DFT results

Crystal	Symmetry	System	Functional	Remark	Result
RhGa2Al6	P-62m	-	DFT (PBEsol)	-	elastic constant C33 98.79 GPa; elastic constant C44 39.73 GPa; Poisson's ratio (Hill average) 0.296; longitudinal speed of sound in a polycrystal 5.681 km/s; transverse speed of sound in a polycrystal 3.059 km/s; elastic Debye temperature 401.9 K
CaInBr3	R3m	on the lattice of CaInCl3	DFT (PBEsol)	-	elastic constant C33 37.64 GPa; elastic constant C44 18.59 GPa; Poisson's ratio (Hill average) 0.406; longitudinal speed of sound in a polycrystal 3.276 km/s; transverse speed of sound in a polycrystal 1.305 km/s; elastic Debye temperature 140.5 K
BaRh3Cd2	P6/mmm	-	DFT (PBEsol)	-	elastic constant C33 232.0 GPa; elastic constant C44 51.38 GPa; Poisson's ratio (Hill average) 0.312; longitudinal speed of sound in a polycrystal 4.304 km/s; transverse speed of sound in a polycrystal 2.248 km/s; elastic Debye temperature 276.4 K
Ti₄InC₂O	P-6m2	-	r2SCAN meta-GGA	-	elastic constant C33 341.9 GPa; elastic constant C44 105.2 GPa; Poisson's ratio (Hill average) 0.211; longitudinal speed of sound in a polycrystal 7.692 km/s; transverse speed of sound in a polycrystal 4.657 km/s; elastic Debye temperature 661.8 K
AuCoS₂	R-3m	-	DFT-LDA	-	elastic constant C33 374.2 GPa; elastic constant C44 18.83 GPa; Poisson's ratio (Hill average) 0.372; longitudinal speed of sound in a polycrystal 4.738 km/s; transverse speed of sound in a polycrystal 2.141 km/s; elastic Debye temperature 286.5 K
LuNi₂TaO₆	R3	-	DFT (PBEsol)	-	elastic constant C33 239.1 GPa; elastic constant C44 75.24 GPa; largest spin moment on one atom 1.391 μB; Poisson's ratio (Hill average) 0.336; longitudinal speed of sound in a polycrystal 5.512 km/s; transverse speed of sound in a polycrystal 2.737 km/s
Ca₃SO₆	R-3	constrained to the Ca₃SeO₆ lattice	r2SCAN meta-GGA	-	elastic constant C33 210.8 GPa; elastic constant C44 42.69 GPa; Poisson's ratio (Hill average) 0.271; longitudinal speed of sound in a polycrystal 6.781 km/s; transverse speed of sound in a polycrystal 3.799 km/s; elastic Debye temperature 545.9 K
CsRbBr2Cl4	R-3m	-	r2SCAN meta-GGA	-	elastic constant C33 39.81 GPa; elastic constant C44 5.19 GPa; Poisson's ratio (Hill average) 0.291; longitudinal speed of sound in a polycrystal 2.576 km/s; transverse speed of sound in a polycrystal 1.399 km/s; elastic Debye temperature 146.1 K
TiMo₄Ge₃	I4/mmm	-	HSE06 hybrid DFT	-	elastic constant C33 315.4 GPa; elastic constant C44 74.33 GPa; Poisson's ratio (Hill average) 0.326; longitudinal speed of sound in a polycrystal 5.744 km/s; transverse speed of sound in a polycrystal 2.919 km/s; elastic Debye temperature 394.1 K
Ta₂MoSi₂	P4/mbm	-	HSE06 hybrid DFT	-	elastic constant C33 316.3 GPa; elastic constant C44 168.0 GPa; Poisson's ratio (Hill average) 0.258; longitudinal speed of sound in a polycrystal 6.085 km/s; transverse speed of sound in a polycrystal 3.477 km/s; elastic Debye temperature 465.4 K
Ta₈Ru₃Zn	P4/mmm	-	HSE06 hybrid DFT	-	elastic constant C33 328.2 GPa; elastic constant C44 120.7 GPa; Poisson's ratio (Hill average) 0.349
LaIr₂Sn₂	I4/mmm	-	DFT (PBEsol)	-	elastic constant C33 196.5 GPa; elastic constant C44 57.71 GPa; Poisson's ratio (Hill average) 0.311; longitudinal speed of sound in a polycrystal 4.116 km/s; transverse speed of sound in a polycrystal 2.155 km/s; elastic Debye temperature 257.8 K
antimony selenobromide	P6₃mc	constrained to the SbSeCl lattice	rev-vdW-DF2	-	elastic constant C33 53.22 GPa; elastic constant C44 20.56 GPa; Poisson's ratio (Hill average) 0.299
BaPd₂Si₂	P4/nmm	-	r2SCAN meta-GGA	-	elastic constant C33 38.48 GPa; elastic constant C44 42.25 GPa; Poisson's ratio (Hill average) 0.254; longitudinal speed of sound in a polycrystal 3.490 km/s; transverse speed of sound in a polycrystal 2.004 km/s; elastic Debye temperature 240.4 K
MgYRh₂Sn₂	P-3m1	-	HSE06 hybrid DFT	-	elastic constant C33 119.6 GPa; elastic constant C44 49.41 GPa; Poisson's ratio (Hill average) 0.301; longitudinal speed of sound in a polycrystal 4.502 km/s; transverse speed of sound in a polycrystal 2.401 km/s; elastic Debye temperature 294.5 K
TlAlF₆	R-3	-	r2SCAN meta-GGA	-	elastic constant C33 93.49 GPa; elastic constant C44 52.23 GPa; longitudinal speed of sound in a polycrystal 3.638 km/s; transverse speed of sound in a polycrystal 2.288 km/s; elastic Debye temperature 322.0 K
Lu₄CGa₂	I4/mmm	-	HSE06 hybrid DFT	-	elastic constant C33 112.3 GPa; elastic constant C44 8.62 GPa; Poisson's ratio (Hill average) 0.335
FeCoNi₄Zn₂C₂	I4/mmm	-	HSE06 hybrid DFT	-	elastic constant C33 511.8 GPa; elastic constant C44 100.3 GPa; Poisson's ratio (Hill average) 0.300; longitudinal speed of sound in a polycrystal 6.665 km/s; transverse speed of sound in a polycrystal 3.561 km/s; elastic Debye temperature 545.4 K
Y₄Hf₃	I4/mmm	-	DFT (PBEsol)	-	elastic constant C33 75.05 GPa; elastic constant C44 38.24 GPa; Poisson's ratio (Hill average) 0.285; longitudinal speed of sound in a polycrystal 3.459 km/s; transverse speed of sound in a polycrystal 1.897 km/s; elastic Debye temperature 211.9 K
Hf₂TaS₅Te	P3m1	-	rVV10	-	elastic constant C33 46.24 GPa; elastic constant C44 11.28 GPa; Poisson's ratio (Hill average) 0.252
TlIrS2	P63/mmc	-	HSE06 hybrid DFT	-	elastic constant C33 89.78 GPa; elastic constant C44 18.59 GPa; Poisson's ratio (Hill average) 0.320; longitudinal speed of sound in a polycrystal 3.581 km/s; transverse speed of sound in a polycrystal 1.844 km/s; elastic Debye temperature 225.0 K
LaNiO₆Cl	P312	-	r2SCAN meta-GGA	not the ground state	elastic constant C33 207.4 GPa; elastic constant C44 57.07 GPa; largest spin moment on one atom 1.634 μB; Poisson's ratio (Hill average) 0.336; longitudinal speed of sound in a polycrystal 6.556 km/s; transverse speed of sound in a polycrystal 3.255 km/s
CdPtAu₆	I4/mmm	-	r2SCAN meta-GGA	-	elastic constant C33 166.6 GPa; elastic constant C44 23.41 GPa; Poisson's ratio (Hill average) 0.435; longitudinal speed of sound in a polycrystal 3.201 km/s; transverse speed of sound in a polycrystal 1.089 km/s; elastic Debye temperature 142.0 K
KInSe₂	R-3m	constrained to the AgInSe₂ lattice	r2SCAN meta-GGA	-	elastic constant C33 108.5 GPa; elastic constant C44 54.92 GPa; Poisson's ratio (Hill average) 0.342; longitudinal speed of sound in a polycrystal 4.899 km/s; transverse speed of sound in a polycrystal 2.400 km/s; elastic Debye temperature 284.0 K